{"compound": "B diffusion along the Rh Σ5(001) twist GB (fcc)", "method": "DFT-PBEsol", "remark": "the same calculation in r2SCAN missed its lab check; may depend on the cell's width", "E_seg relative to the most stable bulk Rh site (negative = bound) [eV]": -1.10}